First-principles data

Ba3Co(CN)3 (space group P6_3/m, no. 176), hole-type charge carriers; r2SCAN with spin–orbit coupling (remark: The undoped crystal's own electrons and holes change the coefficient by 10 μV/K or more up to 10¹⁸ per cm³ at 600 K and up to 10¹⁹ at 900 K, and the second set's often at heavier doping and lower temperature too. Those values hang on the gap, and on giving electrons and holes the same relaxation time. r2SCAN usually makes a gap too narrow. HSE06 gives these bands a gap of 1.18 eV); thermopower at 600 K for a doping level of 1e+18 cm⁻³: 697 μV K⁻¹; thermopower at 600 K for a doping level of 1e+19 cm⁻³: 533 μV K⁻¹; thermopower at 600 K for a doping level of 1e+20 cm⁻³: 335 μV K⁻¹; thermopower at 600 K for a doping level of 1e+21 cm⁻³: 134 μV K⁻¹
In2AsP (space group P-4m2, no. 115); r2SCAN and r2SCAN+rVV10; ωLO,max: 324 cm-1